Simulation summary

We ran LAK on r2SCAN geometries on an O atom (bonded to 3 In and 1 Zn; 2.78 Å from the defect) at an O vacancy with one H 2.2 Å away (charge -1; as H on metal; the missing O was bonded to 3 In and 1 Ga; the metals nearest to the vacant site are Ga at 1.6 Å, In at 2.2 Å, In at 2.5 Å, In at 2.5 Å and Ga at 3.4 Å) in amorphous In-Ga-Zn oxide (In:Ga:Zn = 2:1:2) (remark: such values missed their lab check; a learned potential made the glass; it may ionize in a larger cell; metals trap two of the electrons, and in HSE06 such forms are almost never as stable as charge +1) and found that its C_Q(¹⁷O) is -1.95 MHz. When an O atom (bonded to 2 In and 2 Zn; 2.49 Å from the defect) at an O vacancy with one H 2.6 Å away (charge -1; as H on metal; the missing O was bonded to 2 In and 2 Zn; the metals nearest to the vacant site are Zn at 1.6 Å, In at 1.9 Å, In at 2.1 Å, Zn at 2.5 Å and Zn at 3.5 Å) in a-In–Ga–Zn–O with cation ratio In:Ga:Zn = 2:1:1 is calculated with HSE06 on r2SCAN geometries (remark: such values missed their lab check; a learned potential made the glass; metals trap two of the electrons, and in HSE06 such forms are almost never as stable as charge +1), the C_Q(¹⁷O) is 2.47 MHz. We ran HSE06 on r2SCAN geometries on an O atom (bonded to 3 Ga; 2.74 Å from the defect) at an O vacancy holding two H (charge 0; as two H on metals; the missing O was bonded to 3 Ga; nearest metals Ga at 1.8 Å, Ga at 2.1 Å, Ga at 2.2 Å, Ga at 3.1 Å and Zn at 3.4 Å) in a-Ga-Zn-O (cation ratio Ga:Zn = 5:1) (remark: such values missed their lab check; a learned potential made the glass) and found that its C_Q(¹⁷O) is 5.36 MHz. We ran HSE06 on r2SCAN geometries on an O atom (bonded to 1 In and 3 Zn; 3.09 Å from the defect) at an O vacancy holding two H (charge 0; as two H on metals; the missing O was bonded to 2 In and 2 Zn; nearest metals Zn at 1.9 Å, In at 2.4 Å, Zn at 2.6 Å, In at 2.8 Å and Zn at 3.0 Å) in a-In-Zn-O (cation ratio In:Zn = 1:2) (remark: such values missed their lab check; a learned potential made the glass) and found that its C_Q(¹⁷O) is -1.18 MHz. We ran r2SCAN with semicore states on an O atom (bonded to 2 In, 1 Ga and 1 Zn at 1.95 to 2.24 Å) in a-In–Ga–Zn–O with cation ratio In:Ga:Zn = 1:2:1 (defect-free, quenched sample 7) (remark: such values missed their lab check; a learned potential made the glass) and found that its C_Q(¹⁷O) is -1.04 MHz. When an O atom (bonded to 1 In, 1 Ga and 2 Zn; 3.45 Å from the defect) at an O vacancy with one H 4.2 Å away (charge -1; as H on metal; the missing O was bonded to 2 In and 2 Ga; the metals nearest to the vacant site are In at 1.6 Å, Zn at 1.8 Å, Ga at 1.9 Å, Ga at 3.1 Å and Ga at 3.6 Å) in a-In–Ga–Zn–O with cation ratio In:Ga:Zn = 2:3:1 is calculated with r2SCAN (remark: such values missed their lab check; a learned potential made the glass; it may ionize in a larger cell; metals trap two of the electrons, and in HSE06 such forms are almost never as stable as charge +1), the C_Q(¹⁷O) is 2.88 MHz and the EFG asymmetry parameter η is 0.30. When an O atom (bonded to 3 Ga; 3.60 Å from the defect) at interstitial H (charge +1; as a hydroxyl; nearest metals Ga at 2.4 Å, Ga at 2.5 Å, Ga at 2.7 Å, Ga at 2.7 Å and In at 3.5 Å) in a-In-Ga-O (cation ratio In:Ga = 1:5) is calculated with r2SCAN (remark: such values missed their lab check; a learned potential made the glass; includes a lasting rearrangement of the glass), the C_Q(¹⁷O) is 7.04 MHz and the EFG asymmetry parameter η is 0.42. We ran r2SCAN with semicore states on an O atom (bonded to 2 In and 1 Ga at 1.85 to 2.14 Å) in a-In–Ga–Zn–O with cation ratio In:Ga:Zn = 3:1:1 (defect-free, quenched sample 5) (remark: such values missed their lab check; a learned potential made the glass) and found that its C_Q(¹⁷O) is 5.14 MHz. When an O atom (bonded to 3 Ga at 1.85 to 2.10 Å) in a-Ga-Zn-O (cation ratio Ga:Zn = 2:1) (defect-free, quenched sample 5) is calculated with r2SCAN with semicore states (remark: such values missed their lab check; a learned potential made the glass), the C_Q(¹⁷O) is 5.37 MHz. When an O atom (bonded to 2 In and 1 Zn; 3.14 Å from the defect) at an O vacancy holding two H (charge 0; as two H on metals; the missing O was bonded to 3 In and 1 Ga; nearest metals Ga at 1.8 Å, In at 2.3 Å, In at 2.4 Å, In at 2.5 Å and In at 3.6 Å) in a-In–Ga–Zn–O with cation ratio In:Ga:Zn = 10:1:1 is calculated with HSE06 on r2SCAN geometries (remark: such values missed their lab check; a learned potential made the glass; includes a lasting rearrangement of the glass), the C_Q(¹⁷O) is 4.96 MHz. We ran r2SCAN on an O atom (bonded to 1 In, 1 Ga and 1 Zn; to 1 In, 1 Ga and 2 Zn without the defect; 3.44 Å from the defect) at interstitial H (charge -1; as H on metal; nearest metals Zn at 1.6 Å, In at 2.4 Å, Ga at 2.9 Å, In at 3.0 Å and In at 3.0 Å) in a-In–Ga–Zn–O with cation ratio In:Ga:Zn = 4:1:1 (remark: such values missed their lab check; a learned potential made the glass; usually not the lowest form at this charge) and found that its C_Q(¹⁷O) is 4.07 MHz and its EFG asymmetry parameter η is 0.41. When an O atom (bonded to 3 In; to 4 In without the defect; 2.97 Å from the defect) at interstitial H (charge -1; as a hydroxyl; nearest metals In at 2.7 Å, In at 2.7 Å, In at 2.9 Å, In at 3.3 Å and In at 3.3 Å) in a-In-Zn-O (cation ratio In:Zn = 5:1) is calculated with r2SCAN (remark: such values missed their lab check; a learned potential made the glass; metals trap two of the electrons, and in HSE06 such forms are almost never as stable as charge +1; includes a lasting rearrangement of the glass), the C_Q(¹⁷O) is 2.27 MHz and the EFG asymmetry parameter η is 0.33. When an O atom (bonded to 2 In and 2 Zn; 3.31 Å from the defect) at an O vacancy (charge +2; the missing O was bonded to 4 In; nearest metals In at 2.6 Å, In at 2.7 Å, In at 2.7 Å, In at 2.8 Å and Zn at 3.4 Å) in a-In-Zn-O (cation ratio In:Zn = 1:1) is calculated with r2SCAN (remark: such values missed their lab check; a learned potential made the glass; includes a lasting rearrangement of the glass), the C_Q(¹⁷O) is 0.96 MHz and the EFG asymmetry parameter η is 0.66. When an O atom (of a hydroxyl; neighbours Ga at 1.97 Å (which has 5 O), Ga at 2.08 Å (5 O), Ga at 2.11 Å (5 O); H at 0.990 Å; 0.99 Å from the defect) at interstitial H (charge -1; as a hydroxyl; nearest metals Ga at 2.3 Å, Ga at 2.5 Å, Ga at 2.5 Å, Ga at 2.6 Å and Ga at 2.7 Å) in a-In–Ga–Zn–O with cation ratio In:Ga:Zn = 1:4:1 is calculated with HSE06 on r2SCAN geometries (remark: such values missed their lab check; a learned potential made the glass; it may ionize in a larger cell; metals trap two of the electrons, and in HSE06 such forms are almost never as stable as charge +1), the C_Q(¹⁷O) is -4.30 MHz and the EFG asymmetry parameter η is 0.89. We ran r2SCAN on an O atom (bonded to 4 Zn; 2.76 Å from the defect) at interstitial H (charge -1; as H on metal; nearest metals Zn at 1.7 Å, Ga at 1.8 Å, Zn at 2.2 Å, Zn at 3.0 Å and Zn at 3.1 Å) in amorphous Ga-Zn oxide (Ga:Zn = 1:5) (remark: such values missed their lab check; a learned potential made the glass; usually not the lowest form at this charge) and found that its C_Q(¹⁷O) is -2.07 MHz and its EFG asymmetry parameter η is 0.06. We ran HSE06 on r2SCAN geometries on an O atom (bonded to 2 Ga and 1 Zn; 1.85 Å from the defect) at interstitial H (charge +1; as a hydroxyl; nearest metals Zn at 2.4 Å, Zn at 2.5 Å, Ga at 2.6 Å, Zn at 2.7 Å and Ga at 3.4 Å) in amorphous Ga-Zn oxide (Ga:Zn = 1:2) (remark: such values missed their lab check; a learned potential made the glass; includes a lasting rearrangement of the glass) and found that its C_Q(¹⁷O) is 5.19 MHz. We ran HSE06 on r2SCAN geometries on an O atom (bonded to 3 Ga; 3.19 Å from the defect) at interstitial H (charge +1; as a hydroxyl; nearest metals Ga at 2.4 Å, Ga at 2.5 Å, Ga at 2.7 Å, Ga at 3.0 Å and Ga at 3.5 Å) in amorphous Ga₂O₃ (a-Ga₂O₃) (remark: such values missed their lab check; a learned potential made the glass; includes a lasting rearrangement of the glass) and found that its C_Q(¹⁷O) is 6.03 MHz. We ran r2SCAN on an O atom (neighbours In at 2.06 Å (which has 5 O), In at 2.12 Å (5 O), In at 2.20 Å (6 O); 2.85 Å from the defect) at interstitial H (charge -1; as H on metal; nearest metals In at 2.0 Å, In at 2.1 Å, In at 2.8 Å, In at 3.0 Å and Zn at 3.0 Å) in a-In-Zn-O (cation ratio In:Zn = 2:1) (remark: such values missed their lab check; a learned potential made the glass; usually not the lowest form at this charge; includes a lasting rearrangement of the glass) and found that its C_Q(¹⁷O) is 4.63 MHz and its EFG asymmetry parameter η is 0.24. When an O atom (bonded to 2 In and 2 Zn; 3.08 Å from the defect) at interstitial H (charge -1; as H on metal; nearest metals In at 1.9 Å, In at 2.0 Å, In at 3.0 Å, Zn at 3.5 Å and Zn at 3.6 Å) in a-In–Ga–Zn–O with cation ratio In:Ga:Zn = 2:1:3 is calculated with HSE06 on r2SCAN geometries (remark: such values missed their lab check; a learned potential made the glass; usually not the lowest form at this charge; includes a lasting rearrangement of the glass), the C_Q(¹⁷O) is 3.05 MHz. We ran r2SCAN with semicore states on an O atom (bonded to 2 Ga and 1 Zn at 1.82 to 1.93 Å) in a-Ga-Zn-O (cation ratio Ga:Zn = 1:1) (defect-free, quenched sample 5) (remark: such values missed their lab check; a learned potential made the glass; the sign means little, as η is near 1) and found that its C_Q(¹⁷O) is 4.76 MHz. When an O atom (bonded to 2 In and 2 Zn; 3.72 Å from the defect) at an O vacancy (charge +2; the missing O was bonded to 2 In and 2 Zn; nearest metals Zn at 1.8 Å, Zn at 2.0 Å, In at 2.4 Å, In at 2.4 Å and Ga at 3.1 Å) in a-In–Ga–Zn–O with cation ratio In:Ga:Zn = 5:1:3 is calculated with LAK on r2SCAN geometries (remark: such values missed their lab check; a learned potential made the glass; includes a lasting rearrangement of the glass), the C_Q(¹⁷O) is -1.84 MHz. We ran LAK on r2SCAN geometries on an O atom (bonded to 2 In and 2 Ga; 3.51 Å from the defect) at an O vacancy (charge +2; the missing O was bonded to 4 In; nearest metals In at 2.2 Å, In at 2.4 Å, In at 2.6 Å, In at 2.7 Å and In at 3.5 Å) in amorphous In-Ga oxide (In:Ga = 2:1) (remark: such values missed their lab check; a learned potential made the glass) and found that its C_Q(¹⁷O) is 3.17 MHz. When an O atom (bonded to 3 In and 1 Ga; 3.62 Å from the defect) at interstitial H (charge -1; as H on metal; nearest metals In at 1.7 Å, In at 2.1 Å, In at 2.9 Å, Ga at 3.0 Å and In at 3.6 Å) in amorphous In-Ga oxide (In:Ga = 3:1) is calculated with LAK on r2SCAN geometries (remark: such values missed their lab check; a learned potential made the glass; usually not the lowest form at this charge; includes a lasting rearrangement of the glass), the C_Q(¹⁷O) is 2.48 MHz. When an O atom (bonded to 4 Zn; 3.48 Å from the defect) at interstitial H (charge -1; as a hydroxyl; nearest metals Zn at 2.4 Å, Zn at 2.5 Å, Zn at 2.7 Å, Zn at 2.8 Å and Zn at 2.8 Å) in a-In-Zn-O (cation ratio In:Zn = 1:5) is calculated with HSE06 on r2SCAN geometries (remark: such values missed their lab check; a learned potential made the glass; it may ionize in a larger cell; metals trap two of the electrons, and in HSE06 such forms are almost never as stable as charge +1), the C_Q(¹⁷O) is 1.90 MHz. When an O atom (bonded to 1 In and 2 Ga; 3.34 Å from the defect) at an O vacancy holding one H (charge +1; as H on metal; the missing O was bonded to 1 In and 3 Ga; nearest metals Ga at 1.9 Å, Ga at 1.9 Å, Ga at 2.4 Å, In at 2.7 Å and Ga at 3.2 Å) in amorphous In-Ga oxide (In:Ga = 1:2) is calculated with HSE06 on r2SCAN geometries (remark: such values missed their lab check; a learned potential made the glass), the C_Q(¹⁷O) is 5.25 MHz. We ran HSE06 on r2SCAN geometries on an O atom (bonded to 3 In and 1 Ga; 2.89 Å from the defect) at an O vacancy with one H 2.1 Å away (charge -1; as H on metal; the missing O was bonded to 2 In and 1 Ga; the metals nearest to the vacant site are Ga at 1.6 Å, In at 2.0 Å, In at 2.2 Å, In at 3.7 Å and Ga at 3.7 Å) in a-In-Ga-O (cation ratio In:Ga = 1:1) (remark: such values missed their lab check; a learned potential made the glass; it may ionize in a larger cell; metals trap two of the electrons, and in HSE06 such forms are almost never as stable as charge +1) and found that its C_Q(¹⁷O) is 1.89 MHz. We ran r2SCAN with semicore states on an O atom (bonded to 2 In and 1 Ga at 1.84 to 2.14 Å) in a-In–Ga–Zn–O with cation ratio In:Ga:Zn = 3:2:1 (defect-free, quenched sample 6) (remark: such values missed their lab check; a learned potential made the glass) and found that its C_Q(¹⁷O) is 5.59 MHz. When an O atom (bonded to 1 In, 1 Ga and 2 Zn; 2.60 Å from the defect) at an O vacancy holding one H (charge +1; as H on metal; the missing O was bonded to 2 Ga and 1 Zn; nearest metals Ga at 1.8 Å, Ga at 1.9 Å, Zn at 2.2 Å, Ga at 2.9 Å and Zn at 3.4 Å) in a-In–Ga–Zn–O with cation ratio In:Ga:Zn = 1:3:2 is calculated with r2SCAN (remark: such values missed their lab check; a learned potential made the glass), the C_Q(¹⁷O) is -2.00 MHz and the EFG asymmetry parameter η is 0.09. We ran HSE06 on r2SCAN geometries on an O atom (bonded to 1 In, 1 Ga and 2 Zn; to 1 Ga and 2 Zn without the defect; 3.62 Å from the defect) at interstitial H (charge -1; as a hydroxyl; nearest metals Zn at 2.5 Å, Zn at 2.6 Å, Ga at 2.7 Å, In at 2.9 Å and Zn at 3.0 Å) in a-In–Ga–Zn–O with cation ratio In:Ga:Zn = 1:1:2 (remark: such values missed their lab check; a learned potential made the glass; metals trap two of the electrons, and in HSE06 such forms are almost never as stable as charge +1; includes a lasting rearrangement of the glass) and found that its C_Q(¹⁷O) is -2.37 MHz.